DFT results

| Crystal | Symmetry | System | Theory | Remark | Result |
|---|---|---|---|---|---|
| Sr2Mn2O5 | Pbam | biaxially strained by +1.5% in the (010) plane, cell otherwise fixed | DFT (r2SCAN) | not the ground state | mean distance to the nearest neighbour 2.074 Å; shortest distance from O to its first shell of neighbours 1.896 Å; longest distance from O to its first shell of neighbours 2.035 Å |
| RuPtPdNi | Pmmm | on the lattice of FePtPdNi | DFT-PBEsol | - | mean distance to the nearest neighbour 2.627 Å; mean distance from the Ru site to its 12 nearest neighbours 2.648 Å |
| spinel Lu2CdSe4 | - | biaxially strained by +1.5% in the (110) plane, cell otherwise fixed | DFT-PBEsol | - | mean distance to the nearest neighbour 2.705 Å; shortest distance from Lu to its first shell of neighbours 2.796 Å; longest distance from Lu to its first shell of neighbours 2.802 Å |
| MgSnO2 | P21/m | on the lattice of CdSnO2 | rev-vdW-DF2 | - | mean distance to the nearest neighbour 2.065 Å; mean distance from the Mg site to its 4 nearest neighbours 2.035 Å |
| CaCu2ZrS4 | Pc | biaxially strained by +3.6% in the (100) plane, cell otherwise fixed | DFT-PBEsol | - | mean distance to the nearest neighbour 2.377 Å; shortest distance from Zr to its first shell of neighbours 2.534 Å; longest distance from Zr to its first shell of neighbours 3.015 Å |
| tetradymite-type Sb2SeTe2 | R-3m | biaxially strained by +3% in the (0001) plane, cell otherwise fixed | PBE+D3(BJ) | - | mean distance to the nearest neighbour 3.024 Å; shortest distance from Sb to its first shell of neighbours 3.021 Å; longest distance from Sb to its first shell of neighbours 3.037 Å |
| FePd3 | Pmmm | at the lattice parameters of FeCo3 | DFT-PBEsol | - | mean distance to the nearest neighbour 2.420 Å; mean distance from the Pd site to its 12 nearest neighbours 2.469 Å |
| Li2MnF4 | Cmmm | biaxially strained by +2% in the (001) plane, cell otherwise fixed | DFT-PBEsol | - | mean distance to the nearest neighbour 1.919 Å; shortest distance from Li to its first shell of neighbours 1.862 Å; longest distance from Li to its first shell of neighbours 1.972 Å |
| Lu2SbBi | R-3m | at the lattice parameters of La2SbBi | DFT-PBEsol | - | mean distance to the nearest neighbour 3.237 Å; mean distance from the Lu site to its 6 nearest neighbours 3.251 Å |
| LaYAl2O6 | P4/mmm | biaxially strained by +3% in the (001) plane, cell otherwise fixed | DFT-PBE | - | mean distance to the nearest neighbour 2.071 Å; shortest distance from O to its first shell of neighbours 1.882 Å; longest distance from O to its first shell of neighbours 1.943 Å |
| NiSi | Pmmn | biaxially strained by +1.5% in the (001) plane, cell otherwise fixed | DFT-PBE | - | mean distance to the nearest neighbour 2.357 Å; shortest distance from Ni to its first shell of neighbours 2.357 Å; longest distance from Ni to its first shell of neighbours 2.712 Å |
| Pt3Cu | P-6m2 | at the lattice parameters of Co3Cu | DFT-PBEsol | - | mean distance to the nearest neighbour 2.384 Å; mean distance from the Pt site to its 12 nearest neighbours 2.485 Å |
| Ba2SrTi3O9 | Pm | +2.4% biaxial strain in the (001) plane, other dimensions held | DFT (r2SCAN) | - | mean distance to the nearest neighbour 2.072 Å; shortest distance from Ba to its first shell of neighbours 2.793 Å; longest distance from Ba to its first shell of neighbours 2.988 Å |
| CdZn6Se3Te4 | R3m | biaxially strained by +3% in the (0001) plane, cell otherwise fixed | DFT (r2SCAN) | - | mean distance to the nearest neighbour 2.588 Å; shortest distance from Te to its first shell of neighbours 2.658 Å; longest distance from Te to its first shell of neighbours 2.838 Å |
| In2GaAs2Sb | Imm2 | biaxially strained by +1.5% in the (001) plane, cell otherwise fixed | DFT-PBE | - | mean distance to the nearest neighbour 2.672 Å; shortest distance from As to its first shell of neighbours 2.600 Å; longest distance from As to its first shell of neighbours 2.713 Å |
| Y3Sc2AlN6 | Cm | +1.6% biaxial strain in the (100) plane, other dimensions held | DFT (r2SCAN) | - | mean distance to the nearest neighbour 2.236 Å; shortest distance from Sc to its first shell of neighbours 2.192 Å; longest distance from Sc to its first shell of neighbours 2.413 Å |